Calculated properties

compound & symmetry & functional & remark & result \\
\hline
Ge2HfN4 & R-3m & r2SCAN & - & calculated smallest direct band-gap energy E_g,dir 1.57 eV \\
Fe2Re4O16(O2)·12H2O & P-1 & HSE06 & - & calculated smallest direct band-gap energy E_g,dir 2.88 eV \\
CsOsO4 & I41/a & HSE06 & - & calculated smallest direct band-gap energy E_g,dir 1.39 eV \\
Br6GaHo & P-1 & r²SCAN+rVV10 & 4f levels left out & calculated smallest direct band-gap energy E_g,dir 3.65 eV \\
NiAs-type TeV & P63/mmc & HSE06 & - & calculated smallest direct band-gap energy E_g,dir 1.09 eV \\
GaMgN3Zr & R3m & HSE06 & - & calculated smallest direct band-gap energy E_g,dir 3.11 eV; calculated band gap in the presence of spin-orbit coupling 2.59 eV \\
F31Fe9 & P1 & HSE06 & - & calculated smallest direct band-gap energy E_g,dir 5.15 eV; calculated density 3.38 g cm⁻³; energy above the convex hull of competing phases 57 meV atom⁻¹ \\
Mn2O6TeZn & R3 & r²SCAN+U+rVV10 & - & calculated smallest direct band-gap energy E_g,dir 1.33 eV \\
La2O9Tc3 & C2/c & HSE06 & - & calculated smallest direct band-gap energy E_g,dir 2.67 eV; calculated density 6.58 g cm⁻³; energy above the convex hull of competing phases 35 meV atom⁻¹ \\
La2O6RuY & P21/c & HSE06 & - & calculated smallest direct band-gap energy E_g,dir 2.12 eV \\
C3Ca2 & C2/m & HSE06 & - & calculated smallest direct band-gap energy E_g,dir 2.00 eV \\
F4Ga2Te & P21/c & r²SCAN+rVV10 & - & calculated smallest direct band-gap energy E_g,dir 1.98 eV \\